First-principles data

formula, space group, theory, result
AgGaGeO4, I-4, r2SCAN meta-GGA, nearest neighbours (Ge–O) 1.75 Å; nearest neighbours (Ga–O) 1.84 Å; nearest neighbours (Ag–O) 2.39 Å
RbAgScBr5, C2/c, r²SCAN+rVV10, nearest neighbours (Sc–Br) 2.62 Å; nearest neighbours (Ag–Br) 2.67 Å; nearest neighbours (Rb–Br) 3.34 Å
Y2ScCu3Ga4, P-4m2, r2SCAN meta-GGA, nearest neighbours (Cu–Ga) 2.37 Å; nearest neighbours (Sc–Ga) 2.70 Å; nearest neighbours (Y–Cu) 3.06 Å
tetragonal InCu2Sc2, No. 127, r2SCAN meta-GGA, nearest neighbours (Cu–Cu) 2.51 Å; nearest neighbours (Sc–Cu) 2.73 Å; nearest neighbours (Cu–In) 2.86 Å